First-principles data

Au1 La3 Te2 (space group C2/m, no. 12) | HSE | computed bandgap 0.00 eV
N1 Se2 (space group P1, no. 1) | r²SCAN+rVV10 | electron effective mass me* (6° off the b-axis) 0.40 m₀ | me* at 6° from a 0.59 m₀ | electron effective mass perpendicular to the ab plane 41 m₀
C₈H₁₃ClN₂O₄Pd (space group P2₁/m, no. 11) | r²SCAN+rVV10 | hole effective mass along the a axis 8.4 m₀
Rb2TcI6 (space group Fm-3m) | r²SCAN+rVV10 shifted to the HSE06 gap | long-wavelength limit of the optical refractive index n∞ 2.33 | high-frequency dielectric constant 5.41 | optical constant n at 589 nm 3.03 | photon energy hν at the 1 per micron onset of direct absorption 2.05 eV | computed onset–gap separation (E_onset − E_gap) 0.36 eV | photon energy hν at the 10 per micron onset of direct absorption 2.29 eV
EuAu5 (space group P6/mmm) | r²SCAN | real part of the relative permittivity at 633 nm -4.4 | ε″(633 nm) 9.7
Ba1 In4 La1 Sr2 (space group R-3m, no. 166) | r²SCAN | imaginary dielectric function ε2 (interband only) at 0.5 eV 48 | imaginary dielectric function ε2 (interband only) at 0.75 eV 24 | imaginary dielectric function ε2 (interband only) at 1 eV 18 | imaginary dielectric function ε2 (interband only) at 1.25 eV 19 | imaginary dielectric function ε2 (interband only) at 1.5 eV 24 | imaginary dielectric function ε2 (interband only) at 2 eV 19
N4 Ta1 Ti4 (space group I4/m, no. 87) | r²SCAN | color coordinate L* 85 | CIELAB a* 0.00 | colour coordinate b* 6 | chroma (C*ab) 6
Li3 Mn1 Pu2 S6 (space group C2/m, no. 12) | r²SCAN | size of the spin moment per manganese atom with spin-orbit interaction included 4.39 Bohr magnetons | size of the spin moment per plutonium atom with spin-orbit interaction included 4.13 Bohr magnetons | total spin moment (SOC included) 3.70 μB per formula unit
C₂₂H₂₆CdN₄O₆ (space group C2, no. 5) | r²SCAN+rVV10 | C44 0.4 GPa | C55 8.0 GPa | C66 6.6 GPa | C15 -5.0 GPa | C25 -5.0 GPa | C35 0.0 GPa
C12H8Cl2N2O5 (space group Cc) | r²SCAN+rVV10 | C 2p electron count per atom (filled states) 2.3 | occupied C 2p band center relative to the valence band maximum -5.83 eV | H 1s electron count per atom (filled states) 0.5 | occupied H 1s band center relative to the valence band maximum -7.35 eV | O 2p electron count per atom (filled states) 4.6 | occupied O 2p band center relative to the valence band maximum -4.01 eV
Cl2 Cu1 O2 Sr2 (space group I4/mmm, no. 139) | r²SCAN | shear modulus 39.0 GPa | elastic modulus 96.5 GPa | Poisson's ratio σ 0.24 | crystallographic density Dx 4.58 g/cm³ | bulk modulus −V(∂P/∂V) 52.0 GPa | universal anisotropy index A^U 1.2
Te1 Tl1 (space group I4/mcm, no. 140) | r²SCAN+rVV10 | bulk modulus K 33 GPa
As1 Au5 Mg6 (space group Immm, no. 71) | r²SCAN | average volume per atom 17.8 Å³ per atom
Mo1 Nb14 Pd1 (space group P4/mmm, no. 123) | r²SCAN | reflectance at 450 nm 58 % | reflectance at 550 nm 64 % | reflectance at 633 nm 67 % | reflectance at 650 nm 68 %
Fe1 Hf2 Ti1 (space group Imm2, no. 44) | r²SCAN | average Bader charge of Hf 0.58 e | average Bader charge of Ti 0.65 e | average Bader charge of Fe -1.82 e
Cs1 O6 Tl1 V2 (space group C2/c, no. 15) | r²SCAN | mh* (∥ b) 3.6 m₀ | hole effective mass along the a axis 4.7 m₀ | hole effective mass mh* normal to the (001) plane 12 m₀
Al1 Sc2 (space group P6₃/mmc, no. 194) | r²SCAN | shortest Sc–Al bond length 2.82 Å | shortest Sc–Sc distance 3.08 Å
ordered In₀.₅Ga₀.₅S (space group C2/c, no. 15) | HSE | computed direct band gap 1.32 eV | computed energy gap including spin-orbit interaction 0.94 eV
C₆H₇ClO₃ (space group Pnma, no. 62) | r²SCAN | Eg (r2SCAN, no SOC) 3.18 eV
Fe1 Pt2 Ta1 (space group P4/mmm, no. 123) | r²SCAN | color coordinate L* 80 | CIELAB a* 0.00 | colour coordinate b* 1 | chroma (C*ab) 1
Ba3LaInO6 (space group R-3c) | r²SCAN | La quadrupolar coupling magnitude 158 MHz | highest pure quadrupole resonance frequency of lanthanum 33.8 MHz | electric field gradient (EFG) Vzz at indium nuclei -3.04 ×10²¹ V/m² | EFG asymmetry (In) 0.00 | In quadrupolar coupling magnitude 56.7 MHz | highest pure quadrupole resonance frequency of indium 9.45 MHz
Sc3CoRu2Sn3 (space group P-62m) | r²SCAN | C11 206 GPa | C12 121 GPa | C13 87.7 GPa | C33 166 GPa | C44 66.2 GPa
GeClF3 (space group P21) | r²SCAN+rVV10 | energy separation between the two highest valence bands 0.00 eV
Rh4 Ru1 V3 (space group Amm2, no. 38) | r²SCAN | shortest V–Rh bond length 2.61 Å | shortest V–Ru bond length 2.63 Å
H1 K1 S1 (space group P2₁/m, no. 11) | r²SCAN | ∂Eg/∂p 158 meV/GPa | computed slope of Eg versus the natural logarithm of volume -2.49 eV | computed change in the smallest direct energy gap per unit volumetric strain -2.49 eV | bulk modulus −V(∂P/∂V) 15.8 GPa
Ca1 Na1 P1 S4 (space group P2₁/m, no. 11) | r²SCAN shifted to the HSE06 gap | photon energy hν at the 1 per micron onset of direct absorption 4.08 eV | computed onset–gap separation (E_onset − E_gap) 0.55 eV | photon energy hν at the 10 per micron onset of direct absorption 4.61 eV | 589 nm absorption coefficient due to k-conserving transitions 0.00 per μm | limiting efficiency of a 0.5-micrometre-thick solar cell based on the direct absorption spectrum 0.1 %
Hf3 Rh1 S6 (space group R-3, no. 148) | r²SCAN | ρλ product along the least favorable axis 83.5 ×10⁻¹⁶ Ω m²
Ga1 Ni2 Pt1 (space group P4/mmm, no. 123) | r²SCAN | computed bandgap 0.00 eV
ZnInAl (space group P21/m) | r²SCAN | In quadrupolar coupling magnitude 116 MHz | highest pure quadrupole resonance frequency of indium 18.3 MHz | electric field gradient (EFG) Vzz at aluminum nuclei -2.02 ×10²¹ V/m² | EFG asymmetry (Al) 0.91 | Al quadrupolar coupling magnitude 7.17 MHz | highest pure quadrupole resonance frequency of aluminum 1.93 MHz
Ag3 Br2 Cl1 (space group P3m1, no. 156) | r²SCAN+rVV10 | shortest Ag–Cl bond length 2.57 Å | shortest Ag–Br bond length 2.67 Å
Ge4 Ni1 Pt3 Y2 (space group P-4m2, no. 115) | r²SCAN | volume-normalised absorption cross-section of a small spherical particle in water over 400–700 nm 21 μm²/μm³ | volume-normalised absorption cross-section of a small spherical particle in water over 700–1350 nm 6.5 μm²/μm³
Co2 Pd1 Ti5 Zr2 (space group P4/mbm, no. 127) | r²SCAN | partial DOS of Zr 4d states at EF per eV and Zr atom 1.26 | partial DOS of Ti 3d states at EF per eV and Ti atom 1.04 | partial DOS of Co 3d states at EF per eV and Co atom 0.33 | partial DOS of Pd 4d states at EF per eV and Pd atom 0.33